{"compound": "CdPd2F6", "space_group": "P21/c", "method": "r2SCAN", "largest atomic moment [μB]": 1.36, "magnetisation [T]": 0.00, "lead of parallel spins over the best other order [meV per magnetic atom]": -90}
{"compound": "VF2", "space_group": "I41/amd", "method": "r2SCAN+U", "largest atomic moment [μB]": 2.28, "magnetisation [T]": 0.00, "lead of parallel spins over the best other order [meV per magnetic atom]": -21}
{"compound": "cobalt chromium chloride Co2CrCl6", "space_group": "C2/m, monoclinic", "method": "r2SCAN+U+rVV10", "remark": "the magnetic order is undecided", "largest atomic moment [μB]": 3.46, "magnetisation [T]": 0.00, "lead of parallel spins over the best other order [meV per magnetic atom]": -4}
{"compound": "ReNF", "space_group": "P21/c", "method": "r2SCAN", "largest atomic moment [μB]": 0.24, "magnetisation [T]": 0.00, "size of the spin polarisation at Fermi level [%]": 0.0, "lead of parallel spins over the best other order [meV per magnetic atom]": -8}
{"compound": "MoRbTeF5", "space_group": "P-1, triclinic", "method": "r2SCAN+U", "largest atomic moment [μB]": 0.98, "magnetisation [T]": 0.00, "lead of parallel spins over the best other order [meV per magnetic atom]": -50}
{"compound": "ZrFeIr3Pt", "space_group": "I4/mmm", "method": "r2SCAN", "largest atomic moment [μB]": 3.18, "magnetisation [T]": 0.00, "size of the spin polarisation at Fermi level [%]": 0.0, "lead of parallel spins over the best other order [meV per magnetic atom]": -94}
{"compound": "SrReO3", "space_group": "Imma", "method": "BEEF-vdW", "largest atomic moment [μB]": 1.14, "magnetisation [T]": 0.00, "lead of parallel spins over the best other order [meV per magnetic atom]": -290}
{"compound": "NiSe", "space_group": "P4/nmm", "method": "r2SCAN+rVV10", "largest atomic moment [μB]": 0.73, "magnetisation [T]": 0.00, "size of the spin polarisation at Fermi level [%]": 0.0, "lead of parallel spins over the best other order [meV per magnetic atom]": -19.2}
{"compound": "Zr4MnN2", "space_group": "I4/mmm", "method": "r2SCAN", "largest atomic moment [μB]": 3.69, "magnetisation [T]": 0.00, "size of the spin polarisation at Fermi level [%]": 0.0, "lead of parallel spins over the best other order [meV per magnetic atom]": -14.3}
{"compound": "calcium nickel aluminum oxide CaNi2AlO6", "space_group": "C2, monoclinic", "method": "r2SCAN+rVV10", "remark": "the magnetic order is undecided", "largest atomic moment [μB]": 0.81, "magnetisation [T]": 0.10, "lead of parallel spins over the best other order [meV per magnetic atom]": 0.0}
{"compound": "strontium manganese fluoride SrMnF6", "space_group": "R-3m, rhombohedral", "method": "r2SCAN", "largest atomic moment [μB]": 2.43, "magnetisation [T]": 0.00, "lead of parallel spins over the best other order [meV per magnetic atom]": -1}
{"compound": "lanthanum yttrium nickel oxide LaYNi2O6", "space_group": "R3, rhombohedral", "method": "r2SCAN+U", "largest atomic moment [μB]": 1.44, "magnetisation [T]": 0.21, "lead of parallel spins over the best other order [meV per magnetic atom]": 34}
{"compound": "intermetallic ScMgTl", "space_group": "P6_3/mmc, hexagonal", "method": "r2SCAN", "remark": "the magnetic order is undecided", "largest atomic moment [μB]": 0.15, "magnetisation [T]": 0.00, "size of the spin polarisation at Fermi level [%]": 0.0, "lead of parallel spins over the best other order [meV per magnetic atom]": -2}
{"compound": "manganese boride MnB3", "space_group": "C2/m, monoclinic", "method": "r2SCAN", "largest atomic moment [μB]": 0.67, "magnetisation [T]": 0.00, "size of the spin polarisation at Fermi level [%]": 0.0, "lead of parallel spins over the best other order [meV per magnetic atom]": -10}
{"compound": "Mn2SbF", "space_group": "P4/mmm, tetragonal", "method": "r2SCAN+rVV10", "largest atomic moment [μB]": 3.99, "magnetisation [T]": 0.00, "size of the spin polarisation at Fermi level [%]": 0.0, "lead of parallel spins over the best other order [meV per magnetic atom]": -152.4}
{"compound": "Fe3PtC", "space_group": "Pm-3m", "method": "r2SCAN", "largest atomic moment [μB]": 2.66, "magnetisation [T]": 1.77, "size of the spin polarisation at Fermi level [%]": 59, "lead of parallel spins over the best other order [meV per magnetic atom]": 22}
{"compound": "rubidium chromium molybdenum oxide RbCrMo2O8", "space_group": "P-3, trigonal", "method": "r2SCAN+rVV10", "remark": "the magnetic order is undecided", "largest atomic moment [μB]": 2.34, "magnetisation [T]": 0.18, "lead of parallel spins over the best other order [meV per magnetic atom]": 0.0}
{"compound": "Ce2Pt3Ge5", "space_group": "Ibam", "method": "r2SCAN", "remark": "the magnetic order is undecided", "largest atomic moment [μB]": 0.98, "magnetisation [T]": 0.00, "size of the spin polarisation at Fermi level [%]": 0.0, "lead of parallel spins over the best other order [meV per magnetic atom]": -3}
{"compound": "uranium hafnium antimonide U3HfSb5", "space_group": "P6_3/mcm, hexagonal", "method": "r2SCAN+rVV10", "largest atomic moment [μB]": 2.53, "magnetisation [T]": 0.40, "size of the spin polarisation at Fermi level [%]": 65, "lead of parallel spins over the best other order [meV per magnetic atom]": 8}
{"compound": "gadolinium palladium phosphide GdPdP", "space_group": "P6_3/mmc, hexagonal", "method": "r2SCAN", "largest atomic moment [μB]": 7.06, "magnetisation [T]": 1.43, "size of the spin polarisation at Fermi level [%]": 68, "lead of parallel spins over the best other order [meV per magnetic atom]": 5}
{"compound": "CsFe2P2", "space_group": "I4/mmm", "method": "r2SCAN", "largest atomic moment [μB]": 2.50, "magnetisation [T]": 0.00, "size of the spin polarisation at Fermi level [%]": 0.0}
{"compound": "BaFe2O4", "space_group": "P-62c", "method": "r2SCAN+U", "largest atomic moment [μB]": 3.63, "magnetisation [T]": 0.00, "lead of parallel spins over the best other order [meV per magnetic atom]": -354, "observed": "BaFe2O4 (Cmc21): ordered moment = 4.58 μB (for Fe)"}
{"compound": "Cs3NiO6", "space_group": "P-1, triclinic", "method": "r2SCAN+U", "remark": "the magnetic order is undecided", "largest atomic moment [μB]": 0.81, "magnetisation [T]": 0.15, "lead of parallel spins over the best other order [meV per magnetic atom]": 1}
{"compound": "NiSr2PoO6", "space_group": "Fm-3m, cubic", "method": "r2SCAN+U", "largest atomic moment [μB]": 1.61, "magnetisation [T]": 0.00, "lead of parallel spins over the best other order [meV per magnetic atom]": -100.4}